[r2SCAN (VASP, unrelaxed)] phosphorus dopant replacing germanium at site 3 of atomic plane 2 (coordinated by 1 Ge and 3 Si) at the interface between Si0.5Ge0.5 and amorphous Ti0.33(Si,Ge)0.67, sample 3: impurity segregation energy from the bulk = -0.63 eV, electron barrier height shift = -0.620 eV
[r2SCAN (our DFT code, on a learned potential's structure, coarse mesh)] 3-fold supercell of the tungsten Σ3(112) grain boundary with fluorine and silicon at interstitial positions 1 and 3, respectively, and sulfur replacing the compressed host atom: segregation energy per point defect = -0.16 eV
[HSE06 (VASP, on relaxed structures, arrangements: 3, test path: True)] Si¹⁺–Ge–O pathway for silicon migration (germanium in place of one Si¹⁺, entry 16, Si–Si distance of 2.30 Å and Si–O–Si angle of 135°) in model A of the interface between (111) silicon and SiO2: E_mig = 2.41 eV
[CCSD(T) (PySCF, basis: cc-pV(T+d)Z)] oxidative addition of the H3Si–SiH3 bond to GeH2: product energy relative to separated reactants = -176.58 kJ/mol
[the mean of r2SCAN and BEEF-vdW] oxygen adsorbed on Pd(111) after dosing 30 L O2 at 200 K: incremental adsorption energy per atom for the last O atoms = -1.39 eV, ⟨E_ads(O)⟩ = -1.38 eV
[r2SCAN (VASP, on a learned potential's structure, mesh: 2)] B hop via Si2+–O–Si4+ (Si(001)/SiO2 interface, model B, crossing 21, θ(Si–O–Si) = 150°, q = +1): E_mig = 1.24 eV
[r2SCAN (VASP, on a learned potential's structure, coarse mesh)] S-doped Mo Σ27(552) grain boundary (compact substitutional site): segregation energy per point defect = -2.62 eV
[HSE06 (CP2K, on a learned potential's structure, auxiliary basis: admm-tz2p)] P hopping along O-Si⁴⁺-O at a Si(111)/SiO2 interface, model E (around 34: Si-O-Si 155° and 145°) at +3.7% strain with charge +1: formation energy referenced to the atom in crystalline Si and the host in the same charge state = 1.82 eV
[r2SCAN (VASP, free layers: 2, k points: 12, layers: 4)] O on the Pd(111)-supported Ru monolayer with an interlayer of Os (slab strained by +4%): O adatom adsorption energy (1/4 ML) = -3.37 eV, O adsorption energy (θ = 1/4 → 1/2 ML) = -2.47 eV, incremental adsorption energy of O from 1/2 to 1 ML coverage = -2.21 eV
[BEEF-vdW (VASP, free layers: 4, k points: 12, layers: 7)] oxygen on the (0001) face of hafnium with a layer of niobium just beneath the top atomic layer: O adatom adsorption energy (1/4 ML) = -6.11 eV
[kinetic Monte Carlo on BEEF-vdW (VASP, hop ceiling: 10)] oxygen adsorbed on Nb(110) after dosing 1.3 L O2 at 350 K: O coverage = 0.31 ML
[HSE06 with spin–orbit coupling] substitutional Ga on Si site 1 (2 Ge and 2 Si neighbors) in layer 1 of the a-Ti0.50(Si,Ge)0.50/Si0.5Ge0.5 interface (sample 13): impurity segregation energy from the bulk = -0.43 eV, electron barrier height shift = 0.110 eV